Relaxed structures from a DFT study of the ligand transfer Cl* + Hdmae → dmae* + HCl (dmae = 2-dimethylaminoethoxide), which hands dmae to a top Ni atom (originally bonded to 5 Cl) on NiCl2(10-14)

They can include metastable forms and reference structures, such as a clean host or a free molecule. Learned potentials proposed many of the starting structures, and made any amorphous part.

A slab (C4Cl48H11NNi24O, net moment 48 μB), relaxed in r2SCAN+rVV10 with the first 18 atoms held:
89
Lattice="12.4831 0 0 -4.6805 11.5724 0 0 0 27.5" pbc="T T F"
Cl 9.55 1.821 6
Cl 6.689 3.749 6
Cl 3.828 5.678 6
Cl 0.968 7.607 6
Cl -1.893 9.536 6
Cl 7.73 11.464 6
Cl 4.924 1.132 6.312
Cl 2.064 3.06 6.312
Cl -0.797 4.989 6.312
Cl 8.825 6.918 6.312
Cl 5.965 8.847 6.312
Cl 3.104 10.775 6.312
Ni 7.295 1.563 6.384
Ni 4.435 3.492 6.384
Ni 1.574 5.42 6.384
Ni -1.287 7.349 6.384
Ni 8.336 9.278 6.384
Ni 5.475 11.207 6.384
Cl 2.521 0.644 8.741
Ni 4.87 1.05 8.713
Cl 7.227 1.461 8.703
Ni 1.998 2.973 8.715
Cl 4.362 3.387 8.701
Ni -0.863 4.898 8.727
Cl 1.499 5.313 8.701
Ni 8.766 6.819 8.728
Cl -1.361 7.239 8.703
Cl 3.554 8.361 8.747
Ni 5.907 8.756 8.716
Cl 8.264 9.165 8.701
Cl 0.697 10.29 8.75
Ni 3.049 10.694 8.714
Cl 5.404 11.1 8.701
Cl -0.353 2.574 8.761
Cl 9.275 4.493 8.781
Cl 6.417 6.425 8.76
Cl 0.134 0.159 11.131
Ni 2.477 0.582 11.122
Cl 4.821 0.98 11.103
Cl 1.962 2.902 11.1
Cl -0.892 4.841 11.119
Cl 8.721 6.762 11.121
Ni 3.509 8.303 11.129
Cl 5.856 8.695 11.103
Ni 0.656 10.231 11.132
Cl 3 10.623 11.104
Ni -0.408 2.505 11.156
Cl 6.873 4.042 11.228
Ni 9.238 4.415 11.186
Cl 3.998 5.963 11.157
Ni 6.372 6.362 11.152
Cl 1.147 7.887 11.168
Cl -1.699 9.808 11.163
Cl 9.753 2.106 11.28
Ni 0.064 0.052 13.429
Cl 2.431 0.488 13.549
Cl -0.385 2.407 13.546
Ni 3.92 5.877 13.461
Ni 1.077 7.795 13.479
Ni -1.769 9.711 13.475
Ni 6.835 3.939 13.6
Cl 9.209 4.385 13.585
Cl 6.271 6.323 13.557
Cl 3.44 8.231 13.555
Cl 0.597 10.148 13.56
Cl 7.35 1.67 13.67
Ni 9.656 2.009 13.818
Cl 5.628 11.315 13.754
Cl 4.468 3.676 13.853
Cl 1.672 5.614 13.901
Cl -1.17 7.529 13.901
Cl 8.469 9.443 13.879
H 5.846 4.119 15.749
O 6.814 4.111 15.674
H 8.146 0.495 16.043
N 9.594 2.046 16.015
H 11.595 1.397 16.077
H -1.097 3.155 16.173
H 9.173 4.103 16.224
H 6.948 2.124 16.266
H 5.122 11.547 16.307
C 9.083 0.755 16.53
C 10.983 2.195 16.492
C 7.312 3.102 16.578
C 8.831 3.16 16.65
H 8.939 0.819 17.616
H 11.013 2.133 17.588
H 6.903 3.335 17.564
H 9.114 3.159 17.711

A slab (C4Cl48H11NNi24O, net moment 48 μB), relaxed in r2SCAN+rVV10 with the first 18 atoms held:
89
Lattice="12.4831 0 0 -4.6805 11.5724 0 0 0 27.5" pbc="T T F"
Cl 9.55 1.821 6
Cl 6.689 3.749 6
Cl 3.828 5.678 6
Cl 0.968 7.607 6
Cl -1.893 9.536 6
Cl 7.73 11.464 6
Cl 4.924 1.132 6.312
Cl 2.064 3.06 6.312
Cl -0.797 4.989 6.312
Cl 8.825 6.918 6.312
Cl 5.965 8.847 6.312
Cl 3.104 10.775 6.312
Ni 7.295 1.563 6.384
Ni 4.435 3.492 6.384
Ni 1.574 5.42 6.384
Ni -1.287 7.349 6.384
Ni 8.336 9.278 6.384
Ni 5.475 11.207 6.384
Cl 2.522 0.641 8.746
Ni 4.871 1.048 8.716
Cl 7.228 1.459 8.704
Ni 1.998 2.97 8.713
Cl 4.363 3.385 8.7
Ni -0.859 4.9 8.724
Cl 1.502 5.314 8.701
Ni 8.765 6.822 8.719
Cl -1.361 7.242 8.702
Ni 5.906 8.763 8.718
Cl 8.264 9.168 8.701
Ni 3.05 10.694 8.721
Cl 5.404 11.104 8.705
Cl -0.355 2.574 8.756
Cl 9.278 4.495 8.768
Cl 6.41 6.432 8.753
Cl 3.555 8.362 8.761
Cl 0.7 10.289 8.758
Cl 0.129 0.155 11.148
Ni 2.476 0.578 11.131
Cl 4.826 0.979 11.109
Ni -0.408 2.505 11.146
Cl 1.968 2.902 11.092
Cl -0.893 4.851 11.115
Ni 6.369 6.368 11.14
Cl 8.713 6.768 11.104
Ni 3.512 8.3 11.146
Cl 5.858 8.694 11.112
Ni 0.659 10.228 11.143
Cl 3.002 10.624 11.116
Cl 6.861 4.036 11.166
Ni 9.237 4.421 11.167
Cl 4.001 5.955 11.181
Cl 1.152 7.88 11.182
Cl -1.695 9.805 11.168
Cl 9.752 2.127 11.312
Ni 0.062 0.058 13.456
Cl -0.322 2.43 13.516
Ni 6.802 3.939 13.475
Ni 3.947 5.857 13.497
Ni 1.086 7.799 13.496
Ni -1.768 9.717 13.483
Cl 2.437 0.487 13.55
Cl 9.137 4.454 13.561
Cl 6.295 6.301 13.56
Cl 3.448 8.212 13.571
Cl 0.605 10.147 13.564
Cl 5.619 11.377 13.831
Cl 7.428 1.786 13.884
Ni 9.787 2.103 13.933
Cl 4.542 3.676 13.892
Cl 1.679 5.597 13.928
Cl -1.163 7.531 13.895
Cl 8.468 9.445 13.883
H -1.131 4.491 14.959
C -1.199 4.537 16.047
H -0.296 1.92 16.074
N 10.091 2.255 16.063
H 0.738 4.555 16.096
H 11.17 0.459 16.256
H 8.816 0.602 16.347
H 9.215 4.135 16.314
H -1.469 5.57 16.306
C 11.289 1.507 16.519
H 8.021 2.175 16.497
C 10.164 3.659 16.566
O 0.04 4.179 16.646
C 8.927 1.619 16.721
H 11.379 1.602 17.607
H 10.235 3.618 17.662
H 9.085 1.594 17.805

A slab (C4Cl48H11NNi24O, net moment 48 μB), relaxed in r2SCAN+rVV10 with the first 18 atoms held:
89
Lattice="12.4831 0 0 -4.6805 11.5724 0 0 0 27.5" pbc="T T F"
Cl 9.55 1.821 6
Cl 6.689 3.749 6
Cl 3.828 5.678 6
Cl 0.968 7.607 6
Cl -1.893 9.536 6
Cl 7.73 11.464 6
Cl 4.924 1.132 6.312
Cl 2.064 3.06 6.312
Cl -0.797 4.989 6.312
Cl 8.825 6.918 6.312
Cl 5.965 8.847 6.312
Cl 3.104 10.775 6.312
Ni 7.295 1.563 6.384
Ni 4.435 3.492 6.384
Ni 1.574 5.42 6.384
Ni -1.287 7.349 6.384
Ni 8.336 9.278 6.384
Ni 5.475 11.207 6.384
Ni 4.871 1.051 8.718
Cl 7.226 1.463 8.705
Ni 2.003 2.973 8.716
Cl 4.365 3.386 8.703
Ni -0.864 4.896 8.721
Cl 1.498 5.311 8.7
Ni 8.766 6.824 8.722
Cl -1.359 7.238 8.701
Cl 3.551 8.366 8.746
Ni 5.907 8.756 8.714
Cl 8.264 9.169 8.7
Ni 3.048 10.697 8.717
Cl 5.404 11.103 8.702
Cl 2.52 0.643 8.752
Cl -0.351 2.567 8.762
Cl 9.27 4.494 8.772
Cl 6.419 6.424 8.759
Cl 0.697 10.292 8.754
Ni 2.481 0.579 11.134
Cl 4.823 0.978 11.111
Cl 1.962 2.902 11.105
Cl -0.891 4.831 11.108
Cl 4.001 5.97 11.139
Cl 8.728 6.78 11.109
Ni 3.509 8.303 11.128
Cl 5.856 8.698 11.098
Ni 0.653 10.228 11.138
Cl 2.997 10.625 11.11
Cl 0.128 0.158 11.158
Ni -0.395 2.503 11.151
Ni 9.221 4.432 11.167
Ni 6.377 6.356 11.15
Cl 1.145 7.884 11.168
Cl -1.703 9.804 11.172
Cl 9.747 2.096 11.252
Cl 6.889 4.06 11.298
Ni 3.928 5.862 13.44
Ni 0.061 0.043 13.461
Cl 9.262 4.43 13.543
Ni 1.081 7.783 13.48
Ni -1.763 9.703 13.485
Cl 2.432 0.48 13.559
Ni 9.675 2.032 13.641
Cl -0.367 2.409 13.577
Cl 6.269 6.382 13.552
Cl 3.434 8.223 13.551
Cl 0.595 10.139 13.562
Cl 7.372 1.762 13.823
Cl 4.539 3.691 13.787
Ni 6.892 4.042 13.858
Cl 1.68 5.597 13.885
Cl -1.168 7.519 13.922
Cl 8.474 9.43 13.898
Cl 5.633 11.338 13.856
O 9.818 2.131 15.715
H 8.649 5.839 15.772
H 10.743 1.915 15.879
N 7.158 4.34 16.031
H 7.023 6.442 16.048
H 9.839 4.181 16.091
H 5.179 5.051 16.178
C 7.733 5.671 16.333
H 7.539 2.318 16.46
H 5.362 3.319 16.464
C 9.453 3.263 16.534
C 5.811 4.294 16.637
C 7.945 3.29 16.74
H 7.934 5.755 17.408
H 9.935 3.119 17.503
H 5.88 4.487 17.715
H 7.759 3.44 17.812

A slab (C4Cl47H10NNi24O, net moment 48 μB), relaxed in r2SCAN+rVV10 with the first 18 atoms held:
87
Lattice="12.4831 0 0 -4.6805 11.5724 0 0 0 27.5" pbc="T T F"
Cl 9.55 1.821 6
Cl 6.689 3.749 6
Cl 3.828 5.678 6
Cl 0.968 7.607 6
Cl -1.893 9.536 6
Cl 7.73 11.464 6
Cl 4.924 1.132 6.312
Cl 2.064 3.06 6.312
Cl -0.797 4.989 6.312
Cl 8.825 6.918 6.312
Cl 5.965 8.847 6.312
Cl 3.104 10.775 6.312
Ni 7.295 1.563 6.384
Ni 4.435 3.492 6.384
Ni 1.574 5.42 6.384
Ni -1.287 7.349 6.384
Ni 8.336 9.278 6.384
Ni 5.475 11.207 6.384
Ni 4.86 1.044 8.727
Cl 7.22 1.453 8.703
Cl -0.334 2.576 8.748
Ni 2.01 2.976 8.725
Cl 4.369 3.384 8.702
Cl 9.274 4.497 8.745
Ni -0.855 4.901 8.712
Cl 1.505 5.317 8.7
Ni 8.764 6.827 8.718
Cl -1.364 7.244 8.699
Ni 5.904 8.758 8.719
Cl 8.26 9.168 8.704
Ni 3.047 10.687 8.723
Cl 5.4 11.098 8.703
Cl 2.514 0.651 8.776
Cl 6.415 6.424 8.757
Cl 3.551 8.356 8.757
Cl 0.699 10.289 8.757
Cl 4.818 0.97 11.125
Cl 9.748 2.09 11.141
Ni -0.374 2.522 11.134
Cl 1.98 2.922 11.118
Ni 9.236 4.425 11.131
Cl -0.907 4.854 11.09
Ni 6.372 6.356 11.144
Cl 8.716 6.751 11.107
Ni 3.51 8.286 11.142
Cl 5.853 8.682 11.111
Cl -1.702 9.817 11.136
Ni 0.648 10.22 11.145
Cl 3 10.614 11.122
Ni 2.449 0.584 11.182
Cl 6.873 4.008 11.17
Cl 4.013 5.939 11.176
Cl 1.151 7.874 11.17
Cl 0.111 0.216 11.252
Ni 9.757 1.958 13.447
Ni -1.841 9.676 13.429
Cl -0.423 2.567 13.516
Ni 6.835 3.882 13.485
Cl 9.167 4.347 13.543
Ni 3.952 5.825 13.487
Ni 1.062 7.763 13.481
Cl 2.426 0.446 13.611
Cl 6.314 6.257 13.565
Cl 3.453 8.195 13.566
Cl 8.363 9.406 13.608
Cl 0.573 10.104 13.563
O 10.438 0.126 13.706
Ni -0.034 0.158 13.718
Cl 7.49 1.688 13.9
Cl 4.576 3.635 13.896
Cl 1.695 5.584 13.898
Cl -1.203 7.499 13.857
H 5.664 10.065 14.943
C 5.388 11.128 14.944
H 4.303 11.186 15.092
N 12.257 0.219 15.855
H 10.5 1.359 16.014
H 0.085 2.302 16.031
C 10.784 0.301 16.058
H 7.561 9.697 16.158
H 1.522 1.304 16.287
H -3.337 10.457 16.291
C 0.45 1.377 16.469
C 8.087 10.576 16.518
H 5.838 11.502 17.056
H 0.27 1.391 17.551
H 7.958 10.669 17.603
